Calculated properties

We ran r²SCAN on Te3SeO8 in C2 (at 4 GPa) and found that its calculated bandgap energy is 3.5 eV.